Computed values

Formula  System  Functional  Remark  Shortest crystallographic axis length [Å]  Intermediate lattice parameter [Å]  Length of the longest unit-cell vector [Å]  Vf.u. [Å³]  Maximum displacement from an ideal lattice site [Å]
wz-CaO with 4 Zn in place of Ca in 16 formula units  one quasi-random cell, stress-free, space group P1  r2SCAN+rVV10  not checked against measurements; the wurtzite cell's phonons weren't tested  3.797  3.826  4.766  29.81  0.73